hexagonal La2O3 in P-3m1, Hf on La's site next to a vacancy of La, charge -1, spin 1/2, about C1 symmetry, nucleus: La with 7 O at 2.32 to 2.89 Å, 2.65 Å from the atom with the most spin; HSE06 (remark: this charge is never the stable one; not fully relaxed; the isotropic part lacks core polarization); principal ¹³⁹La hyperfine value (smallest in size) -7.76 MHz; principal ¹³⁹La hyperfine value (middle in size) -11.3 MHz; principal ¹³⁹La hyperfine value (largest in size) -11.8 MHz